HSE06-D3//r2SCAN+rVV10 run on atomic Cl adsorbed on diamond(111), with one H on each top C atom, coverage 1.14 per nm² (remark: not checked against measurements; the program warned about an electronic state; the gap nearly closes, so it's sensitive to the cell and method) finished: adsorption energy E_ads (negative = exothermic) = -0.79 eV, adsorption energy referenced to half a gas-phase Cl₂ molecule = 0.52 eV
HSE06 on r2SCAN geometries run on a-InGaZnO₄ at a low density of 5.24 g/cm³, H atom (neighbours In at 1.75 Å (which has 3 O); nearest O at 2.97 and 2.97 Å) at an O vacancy holding one H (charge 0; as H on metal; the missing O was bonded to 2 In and 2 Zn; nearest metals In at 2.1 Å, Zn at 2.4 Å, In at 2.4 Å, Zn at 2.6 Å and Ga at 4.1 Å) (remark: a learned potential made the glass; this form is never the stable one in HSE06) finished: s-like net spin within the atom's PAW radius = 0.003 electrons
RPBE//rev-vdW-DF2 run on bond-breaking step N₂H₄* → NH₂NH* + H* on bromine-precovered molybdenum (110), 6.2 Br nm⁻², 1.12 nm² cell (remark: not checked against measurements) finished: reaction energy for separately adsorbed reactants and products = -0.89 eV
DFT (PBEsol) run on anatase-phase TiO₂ with 1 Ca substituted for Ti and 1 O atom removed in a cell of 16 formula units, lowest arrangement found, stress-free (remark: the same calculation in r2SCAN+rVV10 missed its lab check; the rutile cell can't hold a distortion that may lower it; these methods wrongly put other TiO2 phases below rutile) finished: relative energy (rutile = 0) = -83.4 meV per formula unit
HSE06-D3(BJ)//r2SCAN+rVV10 run on H-terminated Si(110) with one H per top-layer Si atom, etch step (*Si)(*SiH)2SiCl + Cl(g) → (*SiH)2SiCl2 + *Si• (Cl• breaking the Si-Si back bond), 1.25 nm² cell (remark: not checked against measurements; without the halogen atom's spin-orbit coupling) finished: reaction energy from the separated reactants to the product = -1.66 eV
transition-state theory on r2SCAN+rVV10 run on a-Al₂O₃ slab with 7.2 surface OH per nm², reaction O-H* + MoO2Br2 → O-MoO2Br* + HBr at a full inhibitor layer of aniline (bound by aniline + OH* → C6H6N* + H2O; 4.5 per nm²), less one molecule per cell,, 1.11 nm² cell, gas at 10 Pa (remark: not checked against measurements; from a constrained structure, not a true saddle; one patch of a glass that a learned potential made; the products lie above the transition state; the slab has a lower form; with estimated vibrations) finished: log10 of the pre-exponential factor for the reaction from the adsorbed state in s⁻¹ at 400 °C = 13.3, decadic logarithm of the rate coefficient in s⁻¹ for reaction out of the adsorbed state at 400 °C = 4.2
ωB97M-V/C-PCM//B3LYP-D4 run on the aqueous cleavage of the Si-N bond of Si(NH2)F2-N(SiH3)2 (a cluster model of silicon nitride) by OH⁻, 3 further explicit waters, etchant at 1 mol/L, associative path (remark: this method missed its lab check) finished: Gibbs free energy of the reactant complex relative to the separated reactants at 25 °C = 33.5 kJ mol⁻¹, ΔG‡(TS1) vs. separated reactants (Si–O formation + H transfer, 25 °C) = 47.7 kJ mol⁻¹, free-energy difference at 25 °C (first intermediate, an adduct, minus separated reactants) = -55.0 kJ mol⁻¹, ΔG‡ of TS2 (2 H transfers) measured from the separated reactants at 25 °C = -6.8 kJ mol⁻¹, relative free energy at 25 °C of the adduct formed as the second intermediate, with the sum of the isolated reactants set to zero = -16.7 kJ mol⁻¹, relative Gibbs energy of TS3 at 25 °C (Si-O bond formation and H transfer, separated reactants = 0) = 9.7 kJ mol⁻¹
transition-state theory on r2SCAN+rVV10 run on amorphous HfO2 with 6.7 OH per nm², reaction O-H* + Hf(OtBu)4 → O-Hf(OtBu)3* + tBuOH (Hf(OtBu)4 = tetrakis(tert-butoxo)hafnium) at a full inhibitor layer of acetic acid (bound by AcOH + OH* → C2H3O2* + H2O; 6.7 per nm²), less one molecule per cell,, 1.19 nm² cell, gas at 10 Pa (remark: not checked against measurements; a higher saddle may lie on the way; a surface atom is drawn up, over an unknown barrier; an unconfirmed saddle; crowded by its periodic images; one patch of a glass that a learned potential made; with estimated vibrations) finished: log10 of the site-normalised net rate (s⁻¹) at 150 °C, parallel reactions not considered = -7.0, log10 of the site-normalised net rate (s⁻¹) at 250 °C, parallel reactions not considered = -6.7, log10 of the site-normalised net rate (s⁻¹) at 350 °C, parallel reactions not considered = -6.5
rev-vdW-DF2 run on hydroxylated α-cristobalite SiO₂(101) (single silanols, 4.9 OH/nm²), band of the bend of CH bonded to two C (the 5th highest in wavenumber of 7 such; one mode per cell) at the reacting site after the step O-H* + SiPh(OMe)3 → O-SiPh(OMe)2* + MeOH, 1.6 nm² cell (remark: not checked against measurements; the product may have lower forms) finished: out-of-plane IR intensity per cell = 0.0 km/mol
rev-vdW-DF2 run on HCl adsorbed on Al-terminated RuAl(100) finished: adsorption-induced change in zero-point energy = 0.01 eV, net Bader charge of the adsorbate = -0.19 e, work function shift on adsorption at 1 adsorbate per 1.07 nm² = 0.43 eV, highest harmonic vibrational frequency of the adsorbate = 2054 cm⁻¹
PBEsol on r2SCAN+rVV10 geometries run on the 180° domain wall on (10-10) in wurtzite Al0.833Gd0.167N, the zigzag inversion boundary IDB*, one random arrangement of 216 sites (remark: not checked against measurements) finished: DW energy = 182 mJ/m², mean domain-wall motion barrier (rigid planar wall, one step) = 460 mJ/m²
PBE0-D3(BJ)/SMD//B3LYP-D4 run on the aqueous cleavage of the Ge-O bond of Ge(OH)3-OSiH3 (a cluster model of SiGe's oxide) by H2O2 (keeping its O-O bond), 3 further explicit waters, etchant at 1 mol/L, associative path (remark: this method missed its lab check) finished: ΔG‡ at 25 °C (maximum rise in G from the reactants or any prior minimum) = 70.1 kJ mol⁻¹, log₁₀(k_TST/s⁻¹) per bond (25 °C, [etchant] = 1 M) = 0.5
HSE06 on r2SCAN geometries run on amorphous In-Ga oxide (In:Ga = 1:5), Ga atom (bonded to 4 O at 1.82 to 1.85 Å) (the higher in coupling of 2 such), defect-free, quenched sample 2 (remark: such values missed their lab check; a learned potential made the glass) finished: ⁷¹Ga quadrupolar coupling constant C_Q = -9.7 MHz
transition-state theory on rev-vdW-DF2//r2SCAN+rVV10 run on β-Si₃N₄(0001) with mixed NH₂ (6.0 per nm²) and NH (6.0 per nm²) termination, reaction N-SiH2Cl* + NH3 → N-SiH2(NH2)* + HCl (co-reactant's ligand exchange; following N-H* + SiH2Cl2 → N-SiH2Cl* + HCl; the grafted Si is bonded to one NH of the surface), 1.50 nm² cell (remark: r2SCAN+rVV10 missed its lab check on barriers; the products lie above the transition state) finished: log10 of the rate constant in s⁻¹ from the adsorbed state at 300 °C = 6.9, log10 of the rate constant in s⁻¹ from the adsorbed state at 400 °C = 7.6
CCSD(T)//PBE0-D3(BJ) run on the gas-phase reaction SnCl2(NH3) → SnCl2 + NH3 (remark: not checked against measurements) finished: reaction enthalpy for bond cleavage at 298 K = 85.5 kJ mol⁻¹
LAK on r2SCAN geometries run on amorphous In-Ga-Zn-O (In:Ga:Zn = 10:1:1), O atom (bonded to 4 In; 3.73 Å from the defect) at an O vacancy (charge +2; the missing O was bonded to 3 In; nearest metals In at 2.3 Å, In at 2.3 Å, In at 2.5 Å, In at 3.1 Å and In at 3.2 Å) (remark: such values missed their lab check; a learned potential made the glass) finished: ¹⁷O quadrupole coupling C_Q (eQV_zz/h) = -2.37 MHz
ωB97M-V//ωB97X-D3(BJ) run on gas-phase dissociation W(vinyl)Cl5⁺ (rearranged) → WCl5⁺ + C2H3 (remark: not checked against measurements) finished: 0 K dissociation energy = 2.81 eV
HSE06 ΔSCF on r2SCAN+rVV10 geometries run on Si0.5Ge0.5(100)-(2×1), with one H on each dimer atom, surface Si atom (bonded to H, Si and Ge, and to C of the adsorbate; 0.1 Å below the adsorbate-free surface's top heavy atom) beside intact adsorbed 1,3-dimethylimidazol-2-ylidene, coverage 0.82 per nm² (remark: one random arrangement of the alloy; at best metastable, as a reacted form is lower; a bond of the surface opens) finished: Si 2p3/2 binding energy (referenced to the vacuum level of the adsorbate-free surface, calibrated to one measured line) = 105.01 eV, Si 2p3/2 chemical shift referenced to the substrate's own Si 2p3/2 line = 1.01 eV
ωB97M-V//ωB97X-D3(BJ) run on gaseous RuO2F, name: fluorodioxoruthenium (remark: a ground state's spin is unsure) finished: cation relaxation energy (E_relaxed − E_neutral geometry) = -0.07 eV
rev-vdW-DF2 run on H2 adsorbed on Ru(0001) precovered with 1.9 dmbd per nm², 1.59 nm² cell, dmbd: 2,3-dimethylbutadiene (remark: an adsorbed state may be short-lived) finished: smallest bond length between H of the adsorbate and Ru of the surface = 1.70 Å, H–H bond distance in the adsorbate = 0.98 Å
rev-vdW-DF2 run on atomic oxygen incorporated interstitially just below the Al-terminated (001) facet of θ-CuAl₂, 1.4 O atoms/nm², most stable site 2.15 to 5 Å deep finished: O height above the topmost atoms of the clean surface = -3.66 Å, O–Al NN distance = 1.87 Å, O Bader charge = -1.83 e
r2SCAN meta-GGA run on wurtzite Al0.67Sc0.33N with Ga on 16.7% of the cation sites, (0001) film at -1% biaxial strain, one quasi-random Al24Sc16Ga8N48 cell, single domain (remark: not checked against measurements) finished: stiffness tensor element c11 = 314 GPa, stiffness tensor element c12 = 153 GPa, stiffness tensor element c13 = 131 GPa, stiffness tensor element c33 = 246 GPa, stiffness tensor element c44 = 89 GPa
r2SCAN+rVV10 run on Al-doped rutile TiO₂ with 2 Al replacing Ti and 1 O vacancy per 8 formula units, lowest arrangement found, (100) film at +1% biaxial strain, space group P1, the ideal rutile cell's axes (remark: not checked against measurements; undoped rutile TiO2 comes out much too soft; includes local shifts around the defects) finished: mean Ti polar displacement along the a axis = 0.039 Å, b component of the average Ti polar displacement = 0.042 Å, mean polar off-centring of titanium along the c axis = 0.048 Å, ionic polarisation (point-charge model, formal valences) = 13.3 μC/cm²
ωB97M-V//ωB97X-D3(BJ) run on AsH(CF₃) → AsH + CF₃ (gas phase) (remark: not checked against measurements) finished: BDE at 0 K = 2.58 eV